Calculated properties

Task: estimate the r2SCAN meta-GGA result for a neutral vacant indium site (VIn) (8-fold site) in Ca3 In3 Zn8 in C2/m, monoclinic (28-site supercell).
Answer: DOS near EF (about ±0.4 eV) 0.418 states/eV per atom

Q: What does GGA-PBEsol give for Ag substituting for Rh in IrRhZnAl in F-43m (1 in 8)?
A: The DOS near EF (about ±0.4 eV) is 0.266 states/eV per atom.

Task: estimate the HSE06 hybrid DFT result for a neutral aluminum-on-molybdenum antisite defect (AlMo) in Al1 Mo2 in P-3m1, trigonal (27-site supercell).
Answer: DOS near EF (about ±0.4 eV) 0.371 states/eV per atom

Task: estimate the GGA-PBEsol result for In substituting for Sn (site 4 of 8) in AuCuSn2 in P3m1 (1 in 24).
Answer: DOS near EF (about ±0.4 eV) 0.339 states/eV per atom